Calculated properties

When K2Zn2BiP in Pmm2 is calculated with HSE06 with spin-orbit coupling, the HSE06 band-gap energy (SOC included) is 0.00 eV.

When K2Bi2Ta2WO12 in Pc is calculated with HSE06 with spin-orbit coupling, the HSE06 band-gap energy (SOC included) is 2.45 eV, the VB-edge spin splitting Δ_v from HSE06 is 0.000 meV, the coefficient of the k-linear term in the valence-band-edge spin splitting calculated with HSE06 is 0.00 eV Å, the HSE06 Rashba fraction of the VBM spin texture is 0.0 %, the CB-edge spin splitting Δ_c from HSE06 is 221 meV and the CBM Rashba splitting coefficient calculated with HSE06 is 0.89 eV Å.

We ran HSE06 with spin-orbit coupling on Tl2CdAs2Te5 in R3m and found that its HSE06 band-gap energy (SOC included) is 0.37 eV, its VB-edge spin splitting Δ_v from HSE06 is 99 meV, its CB-edge spin splitting Δ_c from HSE06 is 16 meV, its CBM Rashba splitting coefficient calculated with HSE06 is 0.89 eV Å, its proportion of conduction band edge spin polarization along one axis, HSE06 hybrid functional is 50 % and its overall single-axis fraction of the CBM spin texture (HSE06) is 50 %.

When CsBiF4 in P2_1 is calculated with HSE06 with spin-orbit coupling, the HSE06 band-gap energy (SOC included) is 5.42 eV, the VB-edge spin splitting Δ_v from HSE06 is 1 meV, the HSE06 Rashba coefficient α_R at the VBM is 0.04 eV Å, the CB-edge spin splitting Δ_c from HSE06 is 184 meV, the ΔE_valley (VBM, HSE06) is 0.000 meV and the HSE06 lowest direct band gap minus fundamental band gap, both including spin–orbit coupling is 0.08 eV.